Computed values

wz-AlN with a cation-site Lu concentration of 16.7%, (0001) film, biaxial strain ε = +3%, one Al<sub>40</sub>Lu<sub>8</sub>N<sub>48</sub> quasirandom cell, no domain walls / DFT-LDA (remark: the same calculation in r2SCAN+rVV10 missed its lab check) / d<sub>33</sub>,f along the film normal 13.56 pm/V
wurtzite AlN with Mg on 16.7% of the cation sites and Hf on 16.7% of the cation sites, (0001) film at +1% biaxial strain, one quasi-random Al32Mg8Hf8N48 cell, single domain / r²SCAN (remark: the same calculation in r2SCAN+rVV10 missed its lab check) / d<sub>33</sub>,f along the film normal 12.63 pm/V
wurtzite AlN with Sc on 41.7% of the cation sites, (0001) film at +1% biaxial strain, one quasi-random Al28Sc20N48 cell, single domain / r²SCAN+rVV10 (remark: not checked against measurements; functionals disagree widely) / d<sub>33</sub>,f along the film normal 23.62 pm/V
wz-AlN with a cation-site B concentration of 8.33%, (0001) film, biaxial strain ε = +2%, one Al<sub>44</sub>B<sub>4</sub>N<sub>48</sub> quasirandom cell, no domain walls / GGA-PBEsol (remark: the same calculation in r2SCAN+rVV10 missed its lab check) / d<sub>33</sub>,f along the film normal 6.46 pm/V
wz-GaN with a cation-site La concentration of 16.7%, (0001) film, biaxial strain ε = -1%, one Ga<sub>40</sub>La<sub>8</sub>N<sub>48</sub> quasirandom cell, no domain walls / DFT-LDA (remark: the same calculation in r2SCAN+rVV10 missed its lab check) / d<sub>33</sub>,f along the film normal 3.00 pm/V
wz-GaN with a cation-site Sc concentration of 16.7%, (0001) film, biaxial strain ε = 0%, one Ga<sub>40</sub>Sc<sub>8</sub>N<sub>48</sub> quasirandom cell, no domain walls / GGA-PBEsol (remark: the same calculation in r2SCAN+rVV10 missed its lab check) / d<sub>33</sub>,f along the film normal 3.94 pm/V
polar Pca2₁ phase of Hf<sub>0.5</sub>Zr<sub>0.5</sub>O<sub>2</sub> with 12.5 cat.% La and 12.5 cat.% Nb, 0 GPa, Hf<sub>12</sub>Zr<sub>12</sub>La<sub>4</sub>Nb<sub>4</sub>O<sub>64</sub> quasirandom supercell, single configuration, single domain, 1-axis on the long axis, 3-axis on the polarization vector as defined from cubic fluorite / DFT-LDA (remark: not checked against measurements; linear only in small strains) / d<sub>33</sub>,f of a substrate-clamped film along the c axis -10.46 pm/V
wz-Al<sub>0.67</sub>Sc<sub>0.33</sub>N with a cation-site Ga concentration of 8.33%, (0001) film, biaxial strain ε = +3%, one Al<sub>28</sub>Sc<sub>16</sub>Ga<sub>4</sub>N<sub>48</sub> quasirandom cell, no domain walls / r²SCAN (remark: the same calculation in r2SCAN+rVV10 missed its lab check) / d<sub>33</sub>,f along the film normal 23.25 pm/V
Hf<sub>0.5</sub>Zr<sub>0.5</sub>O<sub>2</sub>:Ti (Pca2₁, Ti on 12.5% of cation sites), 0 GPa, Hf<sub>14</sub>Zr<sub>14</sub>Ti<sub>4</sub>O<sub>64</sub> quasirandom supercell, single configuration, single domain, 1-axis on the long axis, 3-axis on the polarization vector as defined from cubic fluorite / HSE (remark: not checked against measurements; functionals disagree widely) / d<sub>33</sub>,f of a substrate-clamped film along the c axis -9.17 pm/V
wurtzite Al0.75Sc0.25N with La on 8.33% of the cation sites, (0001) film at +3% biaxial strain, one quasi-random Al32Sc12La4N48 cell, single domain / GGA-PBEsol (remark: the same calculation in r2SCAN+rVV10 missed its lab check) / d<sub>33</sub>,f along the film normal 22.27 pm/V
Hf<sub>0.5</sub>Zr<sub>0.5</sub>O<sub>2</sub>:Ti (Pca2₁, Ti on 6.25% of cation sites), coherently strained (111) film, 0% biaxial, disorder represented by one Hf<sub>15</sub>Zr<sub>15</sub>Ti<sub>2</sub>O<sub>64</sub> quasirandom cell, single ferroelectric domain, 1-axis long, 3-axis parallel to the fluorite-referenced polarization / r²SCAN+rVV10 (remark: not checked against measurements) / d<sub>33</sub>,f along the film normal -2.01 pm/V
polar orthorhombic (Pca21) Hf0.5Zr0.5O2 with Ce on 6.25% of the cation sites, (001) film at -1% biaxial strain, one quasi-random Hf15Zr15Ce2O64 cell, single domain, axis 1 the long one and 3 along the polarization as counted from fluorite / r²SCAN (remark: not checked against measurements) / d<sub>33</sub>,f along the film normal -2.79 pm/V
barium-doped ZrO<sub>2</sub> in the polar Pca2_1 phase, Ba on 6.25% of cation sites with compensating V_O on 3.12% of O sites, coherently strained (111) film, +2% biaxial, disorder represented by one Zr<sub>30</sub>Ba<sub>2</sub>O<sub>62</sub> quasirandom cell, single ferroelectric domain, 1-axis long, 3-axis parallel to the fluorite-referenced polarization / DFT-LDA (remark: not checked against measurements; the polar phase is strongly distorted) / d<sub>33</sub>,f along the film normal 0.23 pm/V
wz-AlN with a cation-site Gd concentration of 33.3%, (0001) film, biaxial strain ε = -3%, one Al<sub>32</sub>Gd<sub>16</sub>N<sub>48</sub> quasirandom cell, no domain walls / r²SCAN (remark: the same calculation in r2SCAN+rVV10 missed its lab check) / d<sub>33</sub>,f along the film normal 3.37 pm/V
ZrO<sub>2</sub>:Ti (Pca2₁, Ti on 6.25% of cation sites), coherently strained (111) film, 0% biaxial, disorder represented by one Zr<sub>30</sub>Ti<sub>2</sub>O<sub>64</sub> quasirandom cell, single ferroelectric domain, 1-axis long, 3-axis parallel to the fluorite-referenced polarization / GGA-PBEsol (remark: not checked against measurements) / d<sub>33</sub>,f along the film normal -1.85 pm/V
wurtzite AlN with Hf on 6.25% of the cation sites and compensating vacancies on 2.08% of the cation sites, (0001) film at +1% biaxial strain, one quasi-random Al44Hf3N48 cell, single domain / GGA-PBEsol (remark: the same calculation in r2SCAN+rVV10 missed its lab check) / d<sub>33</sub>,f along the film normal 7.72 pm/V
lanthanum-doped Hf<sub>0.75</sub>Zr<sub>0.25</sub>O<sub>2</sub> in the polar Pca2_1 phase, La on 12.5% of cation sites with compensating V_O on 3.12% of O sites, 0 GPa, Hf<sub>21</sub>Zr<sub>7</sub>La<sub>4</sub>O<sub>62</sub> quasirandom supercell, single configuration, single domain, 1-axis on the long axis, 3-axis on the polarization vector as defined from cubic fluorite / r²SCAN (remark: not checked against measurements; functionals disagree widely) / d<sub>33</sub>,f of a substrate-clamped film along the c axis 8.07 pm/V
scandium-doped ZrO<sub>2</sub> in the polar Pca2_1 phase, Sc on 6.25% of cation sites with compensating V_O on 1.56% of O sites, coherently strained (111) film, +1% biaxial, disorder represented by one Zr<sub>30</sub>Sc<sub>2</sub>O<sub>63</sub> quasirandom cell, single ferroelectric domain, 1-axis long, 3-axis parallel to the fluorite-referenced polarization / DFT-LDA (remark: not checked against measurements) / d<sub>33</sub>,f along the film normal -0.01 pm/V
wz-GaN with a cation-site La concentration of 33.3%, (0001) film, biaxial strain ε = +3%, one Ga<sub>32</sub>La<sub>16</sub>N<sub>48</sub> quasirandom cell, no domain walls / r²SCAN+rVV10 (remark: this method missed its lab check) / d<sub>33</sub>,f along the film normal 5.78 pm/V
wz-AlN with a cation-site La concentration of 16.7%, (0001) film, biaxial strain ε = +3%, one Al<sub>40</sub>La<sub>8</sub>N<sub>48</sub> quasirandom cell, no domain walls / r²SCAN+rVV10 (remark: this method missed its lab check) / d<sub>33</sub>,f along the film normal 6.41 pm/V
wz-ZnO with a cation-site Be concentration of 8.33%, (0001) film, biaxial strain ε = 0%, one Zn<sub>44</sub>Be<sub>4</sub>O<sub>48</sub> quasirandom cell, no domain walls / DFT-LDA (remark: the same calculation in r2SCAN+rVV10 missed its lab check) / d<sub>33</sub>,f along the film normal 5.09 pm/V
wurtzite AlN alloyed with Ca and Hf at 16.7% and 16.7% of the cation sites, respectively, (0001) film, biaxial strain ε = +3%, one Al<sub>32</sub>Ca<sub>8</sub>Hf<sub>8</sub>N<sub>48</sub> quasirandom cell, no domain walls / r²SCAN+rVV10 (remark: this method missed its lab check) / d<sub>33</sub>,f along the film normal 14.79 pm/V
wurtzite AlN alloyed with Ca and Zr at 8.33% and 8.33% of the cation sites, respectively, (0001) film, biaxial strain ε = -3%, one Al<sub>40</sub>Ca<sub>4</sub>Zr<sub>4</sub>N<sub>48</sub> quasirandom cell, no domain walls / r²SCAN+rVV10 (remark: this method missed its lab check) / d<sub>33</sub>,f along the film normal 2.93 pm/V
wurtzite GaN with Zn on 16.7% of the cation sites and Zr on 16.7% of the cation sites, (0001) film at 0% biaxial strain, one quasi-random Ga32Zn8Zr8N48 cell, single domain / DFT-LDA (remark: the same calculation in r2SCAN+rVV10 missed its lab check) / d<sub>33</sub>,f along the film normal 7.27 pm/V